Simulation summary

Q: What does r2SCAN+rVV10 give for the reaction C=C + HF → C(F)-CH of one molecule with one C=C bond in hydrogenated amorphous carbon (a-C:H) with 36% H (modelled as C96H54) (at one 1.34 Å bond picked as typical, with the attacked C bonded to 3 C, and the double bond's other C to 1 H and 2 C at angles of 118° and 118° to the bond) (remark: not checked against measurements; the glass is a bond-switching model)?
A: The energy of the molecular precursor state relative to the gas-phase molecule plus the empty glass is 0.98 eV.

Q: What does r2SCAN on r2SCAN+rVV10 geometries give for the reaction Si-O + NH3 → Si-NH2 + H-O of one molecule with one Si-O bond in a-MgSiO3 (one typical site, d(Si–O) = 1.62 Å, ∠Si–O–X = 80°, 128° and 139° to this bond, attacked Si coordination 4 O, leaving O coordination 1 Si + 3 Mg) (remark: not checked against measurements; a learned potential made the glass; other bonds change too; the search is unsure in glasses with a metal; counted from a lower form of the glass)?
A: The energy of the molecular precursor state relative to the gas-phase molecule plus the empty glass is 1.19 eV.

Task: estimate the r2SCAN+rVV10 result for the reaction Al-O + H2O → Al-OH + H-O of one molecule with one Al-O bond in a-HfAl2O5 (single site picked for low TS energy, d(Al–O) = 1.71 Å, attacked Al coordination 4 O, leaving O coordination 2 Al + 1 Hf, angles to the bond at that O = 123°, 128°) (remark: not checked against measurements; a learned potential made the glass; other bonds change too; the search is unsure in glasses with a metal).
Answer: energy of the molecular precursor state relative to the gas-phase molecule plus the empty glass -0.48 eV

Q: What does PBE0-D3(BJ) on r2SCAN+rVV10 geometries give for the reaction Si-N + HF → Si-F + H-N of one molecule with one Si-N bond in amorphous SiBCN with 8% H (modelled as Si28B24N54C8H10) (at one 1.78 Å bond picked as typical, with the attacked Si bonded to 4 N, and the leaving N to 3 Si at angles of 111° and 122° to the bond) (remark: not checked against measurements; the glass is a bond-switching model; this glass's gap and easiest reactions may be those of defects)?
A: The energy of the molecular precursor state relative to the gas-phase molecule plus the empty glass is -0.38 eV.

Task: estimate the r2SCAN on r2SCAN+rVV10 geometries result for the reaction Si-C + H2O → Si-OH + H-C of one molecule with one Si-C bond in hydrogen-free a-SiOC containing 9 at.% carbon (Si42C10O64 cell) (at one 1.98 Å bond picked for a low product, with the attacked Si bonded to 3 O and 1 C, and the leaving C to 4 Si at angles of 108°, 108° and 120° to the bond) (remark: not checked against measurements; the glass is a bond-switching model; other bonds change too).
Answer: energy of the molecular precursor state relative to the gas-phase molecule plus the empty glass -0.58 eV

Q: What does r2SCAN on r2SCAN+rVV10 geometries give for the reaction Hf-O + HF → Hf-F + H-O of one molecule with one Hf-O bond in amorphous Hf2Si2O5N2 (at one 1.89 Å bond picked as typical, with the attacked Hf bonded to 3 O and 2 N, and the leaving O to 1 Si and 1 Hf at an angle of 157° to the bond) (remark: not checked against measurements; a learned potential made the glass; the search is unsure in glasses with a metal)?
A: The energy of the molecular precursor state relative to the gas-phase molecule plus the empty glass is -0.43 eV.

Q: What does rev-vdW-DF2 on r2SCAN+rVV10 geometries give for the reaction Si-Si + H2 → Si-H + H-Si of one molecule with one Si-Si bond in a-Si:H with 10 at.% H (H12Si108 model) (for a typical Si–Si bond of 2.36 Å, with 4 Si neighbors on the attacked atom and 4 on the leaving atom, whose other bonds make angles of 88°, 102° and 111° with this bond) (remark: not checked against measurements; a learned potential made the glass; some cells of the glass have a lower form)?
A: The energy of the molecular precursor state relative to the gas-phase molecule plus the empty glass is 0.43 eV.

Task: estimate the PBE0-D3(BJ) on r2SCAN+rVV10 geometries result for the reaction Si-N + NH3 → Si-NH2 + H-N of one molecule with one Si-N bond in amorphous Si44N62H26 (a model of SiN:H at 20 at.% H concentration) (one 1.78 Å Si-N bond singled out for a low TS, attacked Si center bearing 1 H and 3 N, outgoing N attached to 3 Si with its other bonds 107° and 120° from the one that breaks) (remark: not checked against measurements; the glass is a bond-switching model).
Answer: energy of the molecular precursor state relative to the gas-phase molecule plus the empty glass 0.25 eV

Task: estimate the rev-vdW-DF2 on r2SCAN+rVV10 geometries result for the reaction Ti-O + H2 → Ti-H + H-O of one molecule with one Ti-O bond in a-TiO2 (one typical bond, r = 1.92 Å, θ(Ti–O–Ti) = 102°/160° to it, nearest neighbors of attacked Ti: 6 O, of leaving O: 3 Ti) (remark: not checked against measurements; a learned potential made the glass; the search is unsure in glasses with a metal).
Answer: energy of the molecular precursor state relative to the gas-phase molecule plus the empty glass 0.39 eV

Q: What does PBE0-D3(BJ) on r2SCAN+rVV10 geometries give for the reaction Si-Si + HCl → Si-Cl + H-Si of one molecule with one Si-Si bond in hydrogenated amorphous silicon carbide (a-SiC:H, 42 at.% H, Si40C44H60 cell) (one 2.28 Å bond screened for low saddle-point energy, nearest neighbours 2 C plus 2 Si for the attacked Si and 3 C plus 1 Si for the leaving Si, whose remaining bonds lie 103°, 112° and 117° from this one) (remark: not checked against measurements; the glass is a bond-switching model)?
A: The energy of the molecular precursor state relative to the gas-phase molecule plus the empty glass is 0.06 eV.

Q: What does r2SCAN+rVV10 give for the reaction Ca-O + H2O → Ca-OH + H-O of one molecule with one Ca-O bond in a-CaMgSi2O6 (at one 2.36 Å bond picked as typical, with the attacked Ca bonded to 6 O, and the leaving O to 1 Si, 1 Mg and 1 Ca at angles of 104° and 129° to the bond) (remark: not checked against measurements; a learned potential made the glass; other bonds change too; the search is unsure in glasses with a metal)?
A: The energy of the molecular precursor state relative to the gas-phase molecule plus the empty glass is -1.07 eV.

Task: estimate the r2SCAN+rVV10 result for the reaction Si-O + CH3OH → Si-OCH3 + H-O of one molecule with one Si-O bond in amorphous organosilicate dielectric (SiCOH) averaging 0.67 methyl groups per silicon atom (simulated as Si27C18O45H54) (for cleavage of one 1.63 Å bond chosen for its low transition- and final-state energies, with attack on Si bound to 4 O and the leaving O bridging 2 Si at 126°) (remark: not checked against measurements; the glass is a bond-switching model).
Answer: energy of the molecular precursor state relative to the gas-phase molecule plus the empty glass -0.58 eV

Q: What does PBE0-D3(BJ) on r2SCAN+rVV10 geometries give for the reaction Si-C + H2 → Si-H + H-C of one molecule with one Si-C bond in organosilicate glass (SiCOH) with 25% of its bridges as Si-CH2-Si (Si32C16O48H32 model) (attack on Si bonded to 2 O and 2 C, cleaving one typical 1.88 Å bond to C that carries 2 H and 2 Si, at 107°, 108° and 118° to that bond) (remark: not checked against measurements; the glass is a bond-switching model)?
A: The energy of the molecular precursor state relative to the gas-phase molecule plus the empty glass is -0.13 eV.

Task: estimate the PBE0-D3(BJ) on r2SCAN+rVV10 geometries result for the reaction Si-C + H2 → Si-H + H-C of one molecule with one Si-C bond in a-SiOCN (11 at.% H, Si40O40N18C10H14 supercell) (at one 1.99 Å bond picked for a low transition state, with the attacked Si bonded to 2 O, 1 N and 1 C, and the leaving C to 4 Si at angles of 101°, 109° and 119° to the bond) (remark: not checked against measurements; the glass is a bond-switching model).
Answer: energy of the molecular precursor state relative to the gas-phase molecule plus the empty glass -0.16 eV

Q: What does PBE0-D3(BJ) on r2SCAN+rVV10 geometries give for the reaction Ta-O + H2 → Ta-H + H-O of one molecule with one Ta-O bond in amorphous Ta2O5 (at one 2.05 Å bond picked as typical, with the attacked Ta bonded to 6 O, and the leaving O to 3 Ta at angles of 108° and 124° to the bond) (remark: not checked against measurements; a learned potential made the glass; the search is unsure in glasses with a metal)?
A: The energy of the molecular precursor state relative to the gas-phase molecule plus the empty glass is 0.49 eV.

Task: estimate the PBE0-D3(BJ) on r2SCAN+rVV10 geometries result for the reaction Zr-O + H2 → Zr-H + H-O of one molecule with one Zr-O bond in a-ZrO2 (attack on the Zr of an ZrO7 unit at one 2.01 Å bond chosen for a low saddle point, leaving O shared by 2 Zr with a bridging angle of 150°) (remark: not checked against measurements; a learned potential made the glass; the search is unsure in glasses with a metal).
Answer: energy of the molecular precursor state relative to the gas-phase molecule plus the empty glass 0.23 eV